Calculated properties

compound; symmetry; case; functional; remark; result
InN2Ti4Zn; #187; -; HSE; without LO-TO splitting; ω_max(Γ) 608 cm-1
Hf3S3Se2Te; Cm; -; r2SCAN+D3(BJ); -; avg. distance from Hf to its 6 NNs 2.640 Å
Li2NaO9Ta3; #164; -; HSE; -; calculated lowest direct bandgap 3.928 eV
Ir3Li; #123; -; GGA-PBEsol; -; bulk modulus B0 121 GPa
MgSY3; #221; -; HSE; without LO-TO splitting; ω_max(Γ) 396 cm-1
Y2SbSe; C2/m; -; r2SCAN+SOC; -; average volume per atom 26.9 Å^3/atom
Al3As4Ga2P; #44; at 2 GPa; optB88-vdW; -; average volume per atom 22.3 Å^3/atom
B3N2P; #156; -; GFN1-xTB (tight binding); -; wavenumber of the lowest-lying optical phonon at the Brillouin zone centre (negative if imaginary) 238.1 cm-1
cubic CdO2; -; -1.2% biaxial strain in the (110) plane; vdW-DF-C09; -; "E_strain 1.682 meV atom⁻¹; direction-averaged in-plane stress σip (positive for tension) -1.743 GPa"
Ga4InP3Sb2; #8; -; r²SCAN; -; average volume per atom 24.5 Å^3/atom
Al5Rh4Ru; #83; -; GGA-PBEsol; -; calculated bandgap energy 0.00 eV
YAgOSe; P4/nmm; -; HSE; -; calculated bandgap energy 2.02 eV
Hg3S7Zn4; #119; -; Stillinger-Weber (force field); -; average volume per atom 21.9 Å^3/atom
AgInIrMg; #216; -; GGA-PBEsol; without LO-TO splitting; ω_max(Γ) 257 cm-1
Ga2MgSb4Si; #121; -; AM05; doubtful: the gap is so narrow that the bands may be inverted; harmonic average of the effective mass of holes over crystal directions 0.057 m0
GaLaSiY; #38; -; r²SCAN; -; formation energy -0.79 eV atom⁻¹
C3GeSi4; #121; -; r2SCAN0; -; calculated lowest direct bandgap 1.621 eV
AsLaPt; #109; +3% biaxial strain in the (110) plane; GGA-PBEsol; -; "electronic DOS in a window of about ±0.2 eV centered on the Fermi energy 0.495 states/eV per atom; E_strain 21.94 meV atom⁻¹; direction-averaged in-plane stress σip (positive for tension) 4.966 GPa"
Ca2Pd3Sb; #166; -; r²SCAN; -; "basal-plane resistivity due to electron-phonon scattering at 300 K 23.50 uOhm cm; phonon-induced electrical resistivity in the c direction at 300 K 10.39 uOhm cm; λe-ph 0.298; electron mean free path at 300 K 10.02 nm"
GaLaSe2; #11; -; GGA-PBEsol; -; "harmonic average of the effective mass of holes over crystal directions 0.334 m0; G_VRH 38.21 GPa; Hill-averaged Young's modulus 95.05 GPa; Hill-averaged Poisson ratio 0.244; longitudinal acoustic velocity (polycrystalline average) 4.213 km/s"
Hf2TiSe3Te3; P3m1; +3% uniaxial strain along [11-20]; rVV10; -; "electronic DOS in a window of about ±0.2 eV centered on the Fermi energy 0.288 states/eV per atom; E_strain 5.856 meV atom⁻¹; stress along the uniaxial loading direction (positive for tension) 2.266 GPa"
AlGeLa2; #5; -; r²SCAN; -; average volume per atom 28.1 Å^3/atom
Ti3MoC4; R-3m; -; HSE12+SOC; -; average volume per atom 9.9 Å^3/atom
CdS5Zn4; #160; -; DFT-LDA; doubtful: it includes the strain energy of another functional's geometry; formation energy -0.85 eV atom⁻¹